{"formula": "hexagonal GaTe", "case": "tantalum dopant on a tellurium site, site fraction 1/16", "xc": "vdW-DF3-opt1", "remark": "doubtful: it includes the strain energy of another functional's geometry", "ΔE_sub [eV]": 4.11}
{"formula": "Sn4Ge3", "sg": "#1", "case": "neutral vacant germanium site (site 6 of 6), Sn-rich limit, 28-atom supercell", "xc": "r2SCAN meta-GGA", "E_f [eV]": 2.07}
{"formula": "Nb2Te", "sg": "#129", "xc": "DFT-LDA", "remark": "doubtful: it includes the strain energy of another functional's geometry", "formation energy [eV/atom]": -0.29}
{"formula": "Sb4SSe3Te2", "sg": "#8", "case": "neutral sulfur antisite on the antimony site (site 2 of 4), pure-element reservoirs, 30-atom supercell", "xc": "r2SCAN+D3(BJ)", "E_f [eV]": 1.50}
{"formula": "HfFeGe", "sg": "#129", "case": "(001) face, 6.2 Å thick", "xc": "DFT-LDA", "remark": "doubtful: it includes the strain energy of another functional's geometry", "surface energy γ [J/m²]": 1.25}
{"formula": "AgGaSeTe", "sg": "I212121", "case": "P substituting for Te, 1 in 8", "xc": "PET-MAD-S 1.6+D3(BJ) (machine-learned potential)", "ΔE_sub [eV]": 0.56}
{"formula": "Sr2AgZn", "sg": "#123", "xc": "SevenNet-l3i5 (machine-learned potential)", "formation energy [eV/atom]": -0.24}
{"formula": "Rb2NaCrCl6", "sg": "#225", "case": "zinc dopant on a chromium site, site fraction 1/4", "xc": "vdW-DF-cx", "calculated largest energy gap near the Fermi level [eV]": 1.580, "calculated energy gap between occupied and unoccupied states [eV]": 0.000}
{"formula": "PbBi2S4", "sg": "#166", "xc": "r2SCAN+rVV10", "formation energy [eV/atom]": -0.56}
{"formula": "Zr2AgAl2", "sg": "#127", "case": "(100) face, 16.6 Å thick", "xc": "r2SCAN meta-GGA", "surface energy γ [J/m²]": 1.88}
{"formula": "MgCd3Zn2Te6", "sg": "#8", "xc": "HSE06 hybrid DFT", "formation energy [eV/atom]": -0.65}
{"formula": "Y2CuGa", "sg": "#225", "xc": "mBEEF", "density of states within about 0.2 eV of the Fermi energy [states/eV per atom]": 0.612, "Fermi-surface average of v_F [10⁵ m/s]": 3.310}
{"formula": "InGaSb2", "sg": "#6", "xc": "DFT-LDA", "calculated energy gap between occupied and unoccupied states [eV]": 0.016}
{"formula": "Zr3Mn2Au", "sg": "#123", "xc": "r2SCAN meta-GGA", "density of states within about 0.2 eV of the Fermi energy [states/eV per atom]": 0.624, "G_H [GPa]": 47.62, "isotropic Young's modulus in the Voigt–Reuss–Hill (VRH) scheme [GPa]": 129.2, "C11 [GPa]": 255.2, "C12 [GPa]": 76.74, "C13 [GPa]": 116.8}
{"formula": "NpS", "sg": "Fm-3m", "case": "(001) surface, 13.5 Å film", "xc": "DFT (PBEsol)", "density of states within about 0.2 eV of the Fermi energy [states/eV per atom]": 3.292, "spin polarization P close to the Fermi level [%]": 84.78, "largest on-site spin moment [Bohr magnetons]": 3.432}
{"formula": "BeZnTeS", "sg": "Cm", "xc": "HSE06 hybrid DFT", "remark": "doubtful: it includes the strain energy of another functional's geometry", "mixing energy relative to BeZnTe2 and BeZnS2 in the R3m structure [meV per atom]": 66.09}